the gas-phase dissociative ionization e⁻ + MnEt(CO)4 → Mn(CO)4 + C2H5⁺ + 2 e⁻ was studied in PBE0-D3(BJ)//ωB97X-D3(BJ) (remark: not checked against measurements; a ground state's spin is unsure), where its thermochemical threshold energy at 0 K equals 10.56 eV. the gas-phase dissociative electron attachment e⁻ + SbH(tBu)2 → Sb(tBu)2⁻ + H was studied in B2GP-PLYP-D3(BJ)//ωB97X-D3(BJ) (remark: not checked against measurements), where its thermochemical threshold energy at 0 K equals 1.66 eV. the gas-phase ion-pair formation e⁻ + ZnCl2(NHMe2) → ZnCl2⁻ + HNMe2⁺ + e⁻ was studied in CCSD(T)//ωB97X-D3(BJ) (remark: not checked against measurements), where its thermochemical threshold energy at 0 K equals 8.44 eV. the gas-phase ion-pair formation e⁻ + SnH2(NMe2)2 → SnH(NMe2)2⁺ + H⁻ + e⁻ was studied in CCSD(T)//ωB97X-D3(BJ) (remark: not checked against measurements), where its thermochemical threshold energy at 0 K equals 8.52 eV. the gas-phase dissociative electron attachment e⁻ + BCl2(iPr-amd) → BCl(iPr-amd) + Cl⁻ (iPr-amd: N,N'-diisopropylacetamidinato) was studied in B2GP-PLYP-D3(BJ)//ωB97X-D3(BJ) (remark: not checked against measurements), where its thermochemical threshold energy at 0 K equals 0.94 eV. the gas-phase dissociative ionization e⁻ + Si(OMe)3(Me-amd) → Si(OMe)2(Me-amd) + OCH3⁺ (rearranged) + 2 e⁻ (Me-amd: N,N'-dimethylacetamidinato) was studied in PBE0-D3(BJ)//ωB97X-D3(BJ) (remark: not checked against measurements), where its thermochemical threshold energy at 0 K equals 11.77 eV. the gas-phase dissociative ionization e⁻ + MoO2Cl2(OH2) → MoO2Cl(OH2) + Cl⁺ + 2 e⁻ was studied in CCSD(T)//ωB97X-D3(BJ) (remark: not checked against measurements; some of this molecule's thresholds have a large triples correction), where its thermochemical threshold energy at 0 K equals 16.51 eV. Within CCSD(T)//ωB97X-D3(BJ), the gas-phase ion-pair formation e⁻ + BCl2(Me-amd) → BCl2⁺ + Me-amd⁻ + e⁻ (Me-amd: N,N'-dimethylacetamidinato) (remark: not checked against measurements) is found to have a thermochemical threshold energy at 0 K of 10.94 eV. the gas-phase ion-pair formation e⁻ + NbCl5(py) → NbCl4(py)⁺ + Cl⁻ + e⁻ (py: pyridine) was studied in r2SCAN-D4//ωB97X-D3(BJ) (remark: not checked against measurements), where its thermochemical threshold energy at 0 K equals 6.47 eV. the gas-phase ion-pair formation e⁻ + OsOF4 → OsOF3⁺ + F⁻ + e⁻ was studied in CCSD(T)//ωB97X-D3(BJ) (remark: not checked against measurements; some of this molecule's thresholds have a large triples correction), where its thermochemical threshold energy at 0 K equals 10.97 eV. Within r2SCAN-D4//ωB97X-D3(BJ), the gas-phase dissociative electron attachment e⁻ + SbMe2(NEtMe) → SbMe2 + NEtMe⁻ (remark: not checked against measurements) is found to have a thermochemical threshold energy at 0 K of 1.45 eV. the gas-phase ion-pair formation e⁻ + Te(OH)(OtBu) → Te(OtBu)⁺ + OH⁻ + e⁻ was studied in PBE0-D3(BJ)//ωB97X-D3(BJ) (remark: not checked against measurements), where its thermochemical threshold energy at 0 K equals 9.07 eV. Within ωB97M-V//ωB97X-D3(BJ), the gas-phase dissociative ionization e⁻ + Ti(NMe2) → Ti + NMe2⁺ (rearranged) + 2 e⁻ (remark: not checked against measurements; a ground state's spin is unsure) is found to have a thermochemical threshold energy at 0 K of 8.44 eV. the gas-phase ion-pair formation e⁻ + SnCl(NMe2)2 → SnCl(NMe2)⁻ + NMe2⁺ (rearranged) + e⁻ was studied in ωB97M-V//ωB97X-D3(BJ) (remark: not checked against measurements), where its thermochemical threshold energy at 0 K equals 5.53 eV. Within r2SCAN-D4//ωB97X-D3(BJ), the gas-phase ion-pair formation e⁻ + Co(vtms)(CO)2(NO) → Co(CO)2(NO)⁻ + SiMe3(vinyl)⁺ + e⁻ (vtms: vinyltrimethylsilane) (remark: not checked against measurements) is found to have a thermochemical threshold energy at 0 K of 8.22 eV. Within CCSD(T)//ωB97X-D3(BJ), the EI fragmentation Mo(CO)₃(NH₃) + e⁻ → [CO]⁺ + Mo(CO)₂(NH₃) + 2e⁻ (gas phase) (remark: not checked against measurements; a ground state's spin is unsure) is found to have a thermochemical threshold energy at 0 K of 16.51 eV. the gas-phase dissociative electron attachment e⁻ + AsMe2(NEt2) → AsMe2 + NEt2⁻ was studied in B2GP-PLYP-D3(BJ)//ωB97X-D3(BJ) (remark: not checked against measurements), where its thermochemical threshold energy at 0 K equals 1.72 eV. the gas-phase dissociative ionization e⁻ + Ti(NH2)(NMe2)2 → Ti(NH2)(NMe2) + NMe2⁺ (rearranged) + 2 e⁻ was studied in PBE0-D3(BJ)//ωB97X-D3(BJ) (remark: not checked against measurements; a structure keeps a stray imaginary mode), where its thermochemical threshold energy at 0 K equals 9.33 eV. Within B2GP-PLYP-D3(BJ)//ωB97X-D3(BJ), the gas-phase ion-pair formation e⁻ + CoCp(C4H6) → Co(C4H6)⁺ + Cp⁻ + e⁻ (ligand: butadiene) (remark: not checked against measurements) is found to have a thermochemical threshold energy at 0 K of 9.38 eV. Within B2GP-PLYP-D3(BJ)//ωB97X-D3(BJ), the gas-phase ion-pair formation e⁻ + AlCl(NMe2) → AlCl⁻ + NMe2⁺ (rearranged) + e⁻ (remark: not checked against measurements) is found to have a thermochemical threshold energy at 0 K of 7.60 eV. the gas-phase dissociative ionization e⁻ + Zr(vinyl)(NMe2)3 → Zr(NMe2)3⁺ + C2H3 + 2 e⁻ was studied in r2SCAN-D4//ωB97X-D3(BJ) (remark: not checked against measurements), where its thermochemical threshold energy at 0 K equals 8.45 eV. the gas-phase ion-pair formation e⁻ + GaCl2(iPr-amd) → GaCl2⁻ + iPr-amd⁺ (rearranged) + e⁻ (iPr-amd: N,N'-diisopropylacetamidinato) was studied in r2SCAN-D4//ωB97X-D3(BJ) (remark: not checked against measurements), where its thermochemical threshold energy at 0 K equals 6.81 eV. the electron-attachment-induced cleavage of vapor-phase FeBr(CO)₃ into neutral Fe(CO)₃ and the atomic bromine anion was studied in CCSD(T)//ωB97X-D3(BJ) (remark: not checked against measurements; some of this molecule's thresholds have a large triples correction; a ground state's spin is unsure; spin-contaminated), where its thermochemical threshold energy at 0 K equals -0.15 eV. Within ωB97M-V//ωB97X-D3(BJ), the gas-phase dissociative ionization e⁻ + BMe2Ph → BMePh + CH3⁺ + 2 e⁻ (remark: not checked against measurements) is found to have a thermochemical threshold energy at 0 K of 14.24 eV. the gas-phase dissociative ionization e⁻ + Co(CO)2(NO)(py) → Co(CO)2(py)⁺ + NO + 2 e⁻ (py: pyridine) was studied in PBE0-D3(BJ)//ωB97X-D3(BJ) (remark: not checked against measurements), where its thermochemical threshold energy at 0 K equals 7.57 eV. Within PBE0-D3(BJ)//ωB97X-D3(BJ), the gas-phase dissociative ionization e⁻ + SbMe2Ph → SbMe2 + Ph⁺ + 2 e⁻ (remark: not checked against measurements) is found to have a thermochemical threshold energy at 0 K of 11.13 eV. the gas-phase dissociative electron attachment e⁻ + TiCl3(NMe2) → TiCl3⁻ + NMe2 was studied in CCSD(T)//ωB97X-D3(BJ) (remark: not checked against measurements; a large triples correction), where its thermochemical threshold energy at 0 K equals 1.47 eV. the gas-phase dissociative electron attachment e⁻ + CrO2Et2 → Cr(O)Et2 + O⁻ was studied in CCSD(T)//ωB97X-D3(BJ) (remark: not checked against measurements; some of this molecule's thresholds have a large triples correction), where its thermochemical threshold energy at 0 K equals 4.38 eV. Within CCSD(T)//ωB97X-D3(BJ), the gas-phase dissociative ionization e⁻ + TeH(OtBu) → TeH + OtBu⁺ (rearranged) + 2 e⁻ (remark: not checked against measurements) is found to have a thermochemical threshold energy at 0 K of 8.09 eV. Within r2SCAN-D4//ωB97X-D3(BJ), the gas-phase dissociative electron attachment e⁻ + CoCp(NCMe) → Co(NCMe)⁻ (as loosely held pieces) + Cp (NCMe: acetonitrile) (remark: not checked against measurements; a ground state's spin is unsure; another form is lower in this method) is found to have a thermochemical threshold energy at 0 K of 3.47 eV. the gas-phase EI fragmentation pathway MgCl(NiPr₂) + e⁻ → [MgCl]⁺ + NiPr₂ + 2e⁻ was studied in PBE0-D3(BJ)//ωB97X-D3(BJ) (remark: not checked against measurements), where its thermochemical threshold energy at 0 K equals 10.72 eV. Within B2GP-PLYP-D3(BJ)//ωB97X-D3(BJ), the gas-phase dissociative ionization e⁻ + VPhCl3 → VPhCl2⁺ (rearranged) + Cl + 2 e⁻ (remark: not checked against measurements) is found to have a thermochemical threshold energy at 0 K of 11.28 eV.